Calculated properties

We ran transition-state theory on optB88-vdW//r2SCAN+rVV10 on the reaction HfCl4 → HfCl3* + Cl* at a full inhibitor layer of butanethiol (bound by BuSH + OH* → C4H9S* + H2O; 5.2 per nm²), less one molecule per cell, on OH-terminated amorphous InGaZnO4 (6.9 OH nm⁻²) (1.16 nm² cell, gas at 10 Pa) (remark: not checked against measurements; from a constrained structure, not a true saddle; one patch of a glass that a learned potential made; the slab has a lower form; the top may be a constrained point on the way into the layer; with estimated vibrations) and found that its Arrhenius activation energy for reaction from the adsorbed state (250 °C) is 0.66 eV, its log10[k(250 °C)/s⁻¹] for the adsorbed precursor state reacting is 8.3, its decadic logarithm of the reverse reaction rate constant, k in s⁻¹, at 250 °C is -1.5 and its log10 of the reaction probability per surface collision at 250 °C is -1.6.

When the reaction OH* + BuCCH → C6H9* + H2O (BuCCH = 1-hexyne) on OH-terminated amorphous Al2O3 (7.2 OH nm⁻²) (1.11 nm² cell, gas at 10 Pa) is calculated with transition-state theory on ωB97M-V//r2SCAN+rVV10 (remark: r2SCAN+rVV10 missed its lab check on sticking probabilities; includes a surface proton's move; one patch of a glass that a learned potential made; the slab has a lower form), the Arrhenius activation energy for reaction from the adsorbed state (250 °C) is 1.21 eV and the log10[k(250 °C)/s⁻¹] for the adsorbed precursor state reacting is -0.5.

We ran transition-state theory on optB88-vdW//r2SCAN+rVV10 on the reaction O-H* + MoCp2H2 → O-MoH2(C5H5)* + CpH (MoCp2H2 = bis(cyclopentadienyl)dihydridomolybdenum) on methylated amorphous SiO2 (a model of SiOCH), with 2.8 Si-CH3 and 1.4 OH per nm² (1.45 nm² cell, gas at 10 Pa) (remark: r2SCAN+rVV10 missed its lab check on sticking probabilities; one patch of a glass that a learned potential made; the slab may have a lower form) and found that its Arrhenius activation energy for reaction from the adsorbed state (250 °C) is 1.61 eV, its log10[k(250 °C)/s⁻¹] for the adsorbed precursor state reacting is -4.0, its decadic logarithm of the reverse reaction rate constant, k in s⁻¹, at 250 °C is 3.0 and its log10 of the reaction probability per surface collision at 250 °C is -12.3.

We ran transition-state theory on ωB97M-V//r2SCAN+rVV10 on the reaction N-H* + Ru(EtCp)2 → N-Ru(EtCp)* + EtCpH (Ru(EtCp)2 = bis(ethylcyclopentadienyl)ruthenium) at a full inhibitor layer of acetylacetone (enol) (bound by Hacac + NH2* → C5H7O2* + NH3; 3.4 per nm²) on non-crystalline Si3N4 with 4.3 surface NH2 and 4.3 surface NH per square nanometer (1.16 nm² cell, gas at 10 Pa) (remark: not checked against measurements; from a constrained structure, not a true saddle; its edge-sharing tetrahedra may be unusually reactive; one patch of a glass that a learned potential made; the slab has a lower form; with estimated vibrations) and found that its Arrhenius activation energy for reaction from the adsorbed state (250 °C) is 6.67 eV, its log10[k(250 °C)/s⁻¹] for the adsorbed precursor state reacting is -51.3 and its log10 of the reaction probability per surface collision at 250 °C is -62.1.

We ran transition-state theory on HSE06-D3(BJ)//r2SCAN+rVV10 on the reaction Ru(tmm)(CO)3 → Ru(tmm)(CO)2* + CO (Ru(tmm)(CO)3 = tricarbonyl(trimethylenemethane)ruthenium) at a full inhibitor layer of bis(dimethylamino)dimethylsilane (bound by SiMe2(NMe2)2 + H* → SiC4H12N* + C2H7N; 2.3 per nm²), less one molecule per cell, on hydroxylated monoclinic ZrO2(-111) facet bearing 4.5 bridging OH groups per square nanometer (1.33 nm² cell, gas at 10 Pa) (remark: not checked against measurements; an unconfirmed saddle; with estimated vibrations) and found that its Arrhenius activation energy for reaction from the adsorbed state (250 °C) is 1.66 eV, its log10[k(250 °C)/s⁻¹] for the adsorbed precursor state reacting is -2.9, its decadic logarithm of the reverse reaction rate constant, k in s⁻¹, at 250 °C is 8.1 and its log10 of the reaction probability per surface collision at 250 °C is -10.4.

When the reaction O-H* + SiMe2(NMe2)2 → O-SiMe2(NMe2)* + HNMe2 (SiMe2(NMe2)2 = bis(dimethylamino)dimethylsilane) on OH-terminated amorphous TiO2 (4.1 OH nm⁻²) (1.46 nm² cell, gas at 10 Pa) is calculated with transition-state theory on r2SCAN+rVV10 (remark: this method missed its lab check on sticking probabilities; one patch of a glass that a learned potential made; the saddle may be that of another motion), the Arrhenius activation energy for reaction from the adsorbed state (250 °C) is 0.42 eV, the log10 of the prefactor of the reaction from the adsorbed state in s⁻¹ at 250 °C is 11.4, the log10[k(250 °C)/s⁻¹] for the adsorbed precursor state reacting is 7.4, the decadic logarithm of the reverse reaction rate constant, k in s⁻¹, at 250 °C is -1.2 and the log10 of the reaction probability per surface collision at 250 °C is -1.5.

We ran transition-state theory on rev-vdW-DF2//r2SCAN+rVV10 on the reaction CoCp(CO)2 → C7H4CoO2* + H* (by C-H scission; CoCp(CO)2 = dicarbonyl(cyclopentadienyl)cobalt) at a full inhibitor layer of butanethiol (bound by BuSH → C4H9S* + ½ H2; 5.7 per nm²), less one molecule per cell, on clean Ru(0001) surface (1.57 nm² cell, gas at 10 Pa) (remark: not checked against measurements; with estimated vibrations) and found that its Arrhenius activation energy for reaction from the adsorbed state (250 °C) is 0.72 eV, its log10[k(250 °C)/s⁻¹] for the adsorbed precursor state reacting is 4.7, its decadic logarithm of the reverse reaction rate constant, k in s⁻¹, at 250 °C is 8.4 and its log10 of the reaction probability per surface collision at 250 °C is -9.6.

When the reaction [C2H5O]* + HfCp2Me2 → Me* + [C2H5O]Hf(C5H5)2Me (HfCp2Me2 = bis(cyclopentadienyl)dimethylhafnium) at a full inhibitor layer of ethanol (bound by EtOH → C2H5O* + ½ H2; 6.7 per nm²), less one molecule per cell, on clean W(110) surface (1.48 nm² cell, gas at 10 Pa) is calculated with transition-state theory on rev-vdW-DF2//r2SCAN+rVV10 (remark: not checked against measurements; a higher saddle may lie on the way; an inhibitor lifts off the surface, over an unknown barrier; from a constrained structure, not a true saddle; includes a rearrangement of the surface; the reference layer relaxed to a lower form; the top may be a constrained point on the way into the layer; with estimated vibrations), the Arrhenius activation energy for reaction from the adsorbed state (250 °C) is 2.18 eV, the log10[k(250 °C)/s⁻¹] for the adsorbed precursor state reacting is -11.0, the decadic logarithm of the reverse reaction rate constant, k in s⁻¹, at 250 °C is -11.6 and the log10 of the reaction probability per surface collision at 250 °C is -24.5.

We ran transition-state theory on optB88-vdW//r2SCAN+rVV10 on the reaction N-H* + MoO2(acac)2 → N-MoO2(acac)* + Hacac (MoO2(acac)2 = bis(acetylacetonato)dioxomolybdenum) on AlN(0001) surface terminated by NH2 on three quarters of the top Al and by NH3 on the remaining quarter (1.00 nm² cell, gas at 10 Pa) (remark: r2SCAN+rVV10 missed its lab check on sticking probabilities; a higher saddle may lie on the way; an unconfirmed saddle; an upper limit; crowded by its periodic images; from a constrained structure, not a true saddle; the polar slab has an unscreened field) and found that its Arrhenius activation energy for reaction from the adsorbed state (250 °C) is 1.86 eV and its log10[k(250 °C)/s⁻¹] for the adsorbed precursor state reacting is -6.2.

We ran transition-state theory on r2SCAN+rVV10 on the reaction [CHO2]* + Mo(CO)6 → [CHO2]Mo(CO)5* + CO at a full inhibitor layer of HCOOH (bound by HCOOH → CHO2* + ½ H2; 7.2 per nm²), less one molecule per cell, on clean Mo(110) surface (1.54 nm² cell, gas at 10 Pa) (remark: not checked against measurements; with estimated vibrations) and found that its Arrhenius activation energy for reaction from the adsorbed state (250 °C) is 1.66 eV, its log10 of the prefactor of the reaction from the adsorbed state in s⁻¹ at 250 °C is 13.1, its log10[k(250 °C)/s⁻¹] for the adsorbed precursor state reacting is -2.9, its decadic logarithm of the reverse reaction rate constant, k in s⁻¹, at 250 °C is -1.3, its E_a for desorption of the gaseous product (Arrhenius, 250 °C) is 1.65 eV and its log10 of the frequency factor for desorption of the gaseous product in s⁻¹ at 250 °C is 17.6.

We ran transition-state theory on optB88-vdW//r2SCAN+rVV10 on the reaction [C4H9S]* + Ru(tmm)(CO)3 → [C4H9S]Ru(tmm)(CO)2* + CO (Ru(tmm)(CO)3 = tricarbonyl(trimethylenemethane)ruthenium) at a full inhibitor layer of butanethiol (bound by BuSH → C4H9S* + H*; 5.1 per nm²), less one molecule per cell, on clean TiSi2(001) with the C54 structure (1.57 nm² cell, gas at 10 Pa) (remark: not checked against measurements; a higher saddle may lie on the way; an unconfirmed saddle; the slab has a lower form; with estimated vibrations) and found that its Arrhenius activation energy for reaction from the adsorbed state (250 °C) is 1.73 eV, its log10[k(250 °C)/s⁻¹] for the adsorbed precursor state reacting is -5.2 and its log10 of the reaction probability per surface collision at 250 °C is -17.0.

We ran transition-state theory on optB88-vdW//r2SCAN+rVV10 on the reaction O-H* + MoCl5 → O-MoCl4* + HCl at a full inhibitor layer of trimethoxy(propyl)silane (bound by Si(nPr)(OMe)3 + H* → SiC5H13O2* + CH4O; 1.8 per nm²), less one molecule per cell, on TiN(111) with a full monolayer of O at the next-layer N lattice sites and 1/3 ML H bonded to O (1.62 nm² cell, gas at 10 Pa) (remark: not checked against measurements; each molecule is taken to wait as the bound ion; the adsorbed precursor is ionized, so this holds only at about one per cell; with estimated vibrations) and found that its Arrhenius activation energy for reaction from the adsorbed state (400 °C) is 0.68 eV and its log10[k(400 °C)/s⁻¹] for the adsorbed precursor state reacting is 8.3.

When the reaction Si-H* + HfI4 → Si-I* + HfHI3 on H-terminated Si(100)-(2×1), one H per surface dimer atom (1.18 nm² cell, gas at 10 Pa) is calculated with transition-state theory on rev-vdW-DF2//r2SCAN+rVV10 (remark: this method missed its lab check on sticking probabilities), the Arrhenius activation energy for reaction from the adsorbed state (250 °C) is 0.95 eV, the log10[k(250 °C)/s⁻¹] for the adsorbed precursor state reacting is 2.9, the decadic logarithm of the reverse reaction rate constant, k in s⁻¹, at 250 °C is 8.5 and the log10 of the reaction probability per surface collision at 250 °C is -11.1.

When the reaction O-H* + Hf(OtBu)4 → O-Hf(OtBu)3* + tBuOH (Hf(OtBu)4 = tetrakis(tert-butoxo)hafnium) at a full inhibitor layer of aniline (bound by aniline + OH* → C6H6N* + H2O; 4.2 per nm²), less one molecule per cell, on amorphous HfO2 with 6.7 OH per nm² (1.19 nm² cell, gas at 10 Pa) is calculated with transition-state theory on r2SCAN+rVV10 (remark: not checked against measurements; a surface atom is drawn up, over an unknown barrier; an unconfirmed saddle; crowded by its periodic images; one patch of a glass that a learned potential made; with estimated vibrations), the Arrhenius activation energy for reaction from the adsorbed state (250 °C) is 1.50 eV, the log10 of the prefactor of the reaction from the adsorbed state in s⁻¹ at 250 °C is 10.9 and the log10[k(250 °C)/s⁻¹] for the adsorbed precursor state reacting is -3.5.

We ran transition-state theory on r2SCAN+rVV10 on the reaction HfCl4 → HfCl3* + Cl* at a full inhibitor layer of (dimethylamino)trimethylsilane (bound by SiMe3(NMe2) → SiC5H14N* + ½ H2; 1.8 per nm²), less one molecule per cell, on clean Pt(111) surface (1.67 nm² cell, gas at 10 Pa) (remark: not checked against measurements; an unconfirmed saddle; with estimated vibrations) and found that its Arrhenius activation energy for reaction from the adsorbed state (250 °C) is 0.52 eV, its log10 of the prefactor of the reaction from the adsorbed state in s⁻¹ at 250 °C is 13.1, its log10[k(250 °C)/s⁻¹] for the adsorbed precursor state reacting is 8.1, its decadic logarithm of the reverse reaction rate constant, k in s⁻¹, at 250 °C is 10.4 and its log10 of forward reaction events per site per second at 250 °C, disregarding the reverse reaction is 4.1.

We ran transition-state theory on optB88-vdW//r2SCAN+rVV10 on the reaction MoOCl4 → MoOCl3* + Cl* on amorphous MoO3 slab with a surface OH density of 4.1 per nm², modeling the native oxide on molybdenum (1.46 nm² cell, gas at 10 Pa) (remark: r2SCAN+rVV10 missed its lab check on sticking probabilities; from a constrained structure, not a true saddle; one patch of a glass that a learned potential made; with estimated vibrations) and found that its Arrhenius activation energy for reaction from the adsorbed state (250 °C) is 0.70 eV, its log10[k(250 °C)/s⁻¹] for the adsorbed precursor state reacting is 5.8, its decadic logarithm of the reverse reaction rate constant, k in s⁻¹, at 250 °C is 5.6 and its log10 of forward reaction events per site per second at 250 °C, disregarding the reverse reaction is 1.2.